Calculated properties

compound & symmetry & system & theory & remark & result \\
\hline
triclinic V(SO$_{4}$)$_{2}$ & P1, no. 1 & - & r²SCAN+U & - & V/N 13.0 Å³ per atom \\
monoclinic MnPt$_{11}$Ge$_{24}$ & P2/m, no. 10 & - & r2SCAN meta-GGA & the magnetic order is undecided & largest atomic magnetic moment 3.13 μB; J$_{s}$ 0.00 T; Fermi-level spin polarization magnitude 0.00 %; energy gain of the FM state over the most stable alternative spin configuration -4 meV per magnetic atom \\
orthorhombic MgAlH$_{5}$ & C222$_{1}$, no. 20 & - & r2SCAN meta-GGA & - & V/N 8.9 Å³ per atom \\
rhombohedral Zn$_{3}$Cr$_{3}$O$_{8}$ & R$\bar{3}$m, no. 166 & - & r²SCAN+rVV10 & - & crystallographic density D$_{x}$ 5.56 g/cm3; E$_{compound}$ − E$_{competing}$ phases 17 meV atom⁻¹; atomisation energy per atom 4.90 eV atom⁻¹; N(E$_{F}$) 0.25 per eV per atom \\
orthorhombic RuNbO$_{4}$ & Cmmm, no. 65 & (0 1 0) surface plane & r2SCAN meta-GGA & - & surface energy γ 0.88 J/m^2 \\
monoclinic ScSeS & C2/m, no. 12 & - & r²SCAN+rVV10 & - & crystallographic density D$_{x}$ 4.06 g/cm3; E$_{compound}$ − E$_{competing}$ phases 116 meV atom⁻¹; atomisation energy per atom 4.98 eV atom⁻¹ \\
tetragonal CuBe$_{2}$GaTe$_{4}$ & I$\bar{4}$2m, no. 121 & - & HSEsol & - & calculated energy gap 1.55 eV \\
orthorhombic Ba$_{2}$MgAsP & Cmc2$_{1}$, no. 36 & (0 2 1) surface plane & r2SCAN meta-GGA & may be polar & surface energy γ 0.66 J/m^2 \\
LuSF & R-3m & - & r2SCAN meta-GGA & - & compression modulus 90 GPa \\
rhombohedral CaZr(BO$_{3}$)$_{2}$ & R$\bar{3}$, no. 148 & - & PBE0 & - & calculated E$_{g}$^dir 7.12 eV; crystallographic density D$_{x}$ 3.64 g/cm3; E$_{compound}$ − E$_{competing}$ phases 8 meV atom⁻¹ \\
orthorhombic Sc$_{3}$Ni$_{2}$Al$_{4}$ & Cmcm, no. 63 & - & r2SCAN meta-GGA & - & V/N 16.1 Å³ per atom \\
monoclinic MgCr$_{2}$S$_{4}$ & C2/m, no. 12 & - & r2SCAN meta-GGA & - & crystallographic density D$_{x}$ 3.43 g/cm3; E$_{compound}$ − E$_{competing}$ phases 20 meV atom⁻¹; atomisation energy per atom 4.15 eV atom⁻¹ \\
monoclinic CsAgTe$_{2}$ & C2/m, no. 12 & - & HSE06 hybrid DFT & - & calculated E$_{g}$^dir 1.04 eV; calculated E$_{g}$^SOC 0.73 eV \\
orthorhombic Ag$_{3}$TeSe$_{4}$ & Cmmm, no. 65 & - & r²SCAN+rVV10 & - & V/N 21.8 Å³ per atom \\
hexagonal ThIrSn & P$\bar{6}$2m, no. 189 & - & r2SCAN meta-GGA & - & ΔH$_{f}$ -0.97 eV atom⁻¹ \\
rhombohedral ZnBeS$_{2}$ & R3m, no. 160 & Ge$_{S}$ center & r²SCAN, against HSE06's band edges & - & donor CTL below the CB minimum 2.91 eV; acceptor level position above E$_{v}$ 1.98 eV; min(E$_{T}$ − E$_{V}$, E$_{C}$ − E$_{T}$) for the deepest defect level 1.91 eV \\
Ca2Pd3Ge & R-3m & - & r2SCAN meta-GGA & - & shear modulus μ 36 GPa; Young modulus 96 GPa \\
fluorite-type NiSi$_{2}$ & - & (1 1 1) surface plane & BEEF-vdW, on RPBE's structures & - & BEEF-vdW hydrogen adsorption energy E$_{ads}$ -0.18 eV; BEEF-vdW sulfur adsorption energy E$_{ads}$ -0.77 eV; hydrogen adsorption energy minus sulfur adsorption energy with the BEEF-vdW functional 0.59 eV \\
hexagonal La$_{6}$GaSi$_{2}$ & P$\bar{6}$2m, no. 189 & (10$\bar{1}$0) surface plane & r²SCAN+rVV10 & - & surface energy γ 1.00 J/m^2 \\
tetragonal InAlSb$_{2}$ & P$\bar{4}$m2, no. 115 & V$_{Al}^{0}$ center, Al-rich regime & r²SCAN+rVV10 & - & formation enthalpy 2.73 eV \\
MnPt8Ga7Sn8 & F-43m & - & r2SCAN meta-GGA & - & V/N 20.0 Å³ per atom \\
La2Co2Ge2C & C2/m & - & r2SCAN meta-GGA & - & calculated energy gap 0.00 eV \\
orthorhombic Fe$_{5}$CoGa$_{6}$ & Cmmm, no. 65 & - & r2SCAN meta-GGA & - & lowest E$_{f}$ (antisite pair) 0.03 eV \\
Ta2Ir3B5 & C2/m & - & r2SCAN meta-GGA & - & net spin moment 0.00 μ_B/atom \\